1. Bi3TiO7 (space group C2221): DFT-HSE06 computed bandgap energy 0.08 eV
2. orthorhombic Sc2CuNaSe4 (space group Cmcm): DFT-r2SCAN sodium electric field gradient (Vzz) 0.32 ×10²¹ V/m², quadrupole asymmetry parameter for sodium 0.91, absolute value of the nuclear quadrupole coupling constant of sodium 0.814 MHz, max. NQR freq. (Na) 0.460 MHz, copper electric field gradient (Vzz) 2.75 ×10²¹ V/m², quadrupole asymmetry parameter for copper 0.61
3. CsLiTiSe3 (space group Cmcm): r²SCAN+rVV10 shifted to the HSE06 gap computed absorption onset energy minus bandgap 0.36 eV, threshold energy for direct absorption of 10 per micrometer 2.16 eV
4. triclinic CuCsICl6 (space group P1): r²SCAN+rVV10 Cu magnetic moment 0.55 Bohr magnetons
5. HoMn4Al8 (space group I4/mmm): DFT-r2SCAN (remark: With all its spins parallel, the crystal lies 25 meV per spin above this order in r2SCAN, which is far less than in the model. So its spins don't follow the model, and none of these values can be relied on) avg. spin mag. moment per Mn (own + induced) 2.51 Bohr magnetons
6. 6H-Ru2EuBa3O9: DFT-r2SCAN saturation magnetic polarisation Js 0.13 T, degree of spin polarisation at the Fermi energy -2 %
7. orthorhombic SnInMgSc (space group Pmmm): DFT-r2SCAN 3d-projected local density of states at the Fermi level per eV per scandium atom 0.79, 5s-projected local density of states at the Fermi level per eV per indium atom 0.097, 5p-projected local density of states at the Fermi level per eV per indium atom 0.31, 5s-projected local density of states at the Fermi level per eV per tin atom 0.079, 5p-projected local density of states at the Fermi level per eV per tin atom 0.25
8. La3Pd8Cu (space group R3m): DFT-r2SCAN cell volume per atom 19.2 A^3/atom
9. hexagonal Ga9Mn2Ca (space group P6/mmm): DFT-r2SCAN 3d orbital population per Mn atom (occupied states) 5.9, centroid of the occupied Mn 3d PDOS (EF = 0) -2.10 eV, 4s orbital population per Ga atom (occupied states) 1.1, centroid of the occupied Ga 4s PDOS (EF = 0) -6.06 eV, 4p orbital population per Ga atom (occupied states) 2.1, centroid of the occupied Ga 4p PDOS (EF = 0) -3.58 eV
10. orthorhombic K2Nd(NO3)5·2H2O (space group Fdd2): DFT-r2SCAN (remark: 4f levels left out) computed smallest direct band-gap energy Eg,dir 4.11 eV
11. triclinic C26H18Cl6FeN10S2 (space group P-1): r²SCAN+rVV10 1s orbital population per H atom (occupied states) 0.6, barycentre of the filled part of the H 1s band referenced to the valence band edge Ev -7.09 eV, 3p orbital population per S atom (occupied states) 4.3, barycentre of the filled part of the S 3p band referenced to the valence band edge Ev -2.65 eV, 3p orbital population per Cl atom (occupied states) 4.9, barycentre of the filled part of the Cl 3p band referenced to the valence band edge Ev -4.35 eV
12. tetragonal SnNiNb2 (space group P4/mmm): DFT-r2SCAN 5p orbital population per Sn atom (occupied states) 2.9, centroid of the occupied Sn 5p PDOS (EF = 0) -3.62 eV